With G0W0 with spin-orbit coupling, we obtain for Sr2H2O in No. 164 a calculated band-gap energy of 4.42 eV.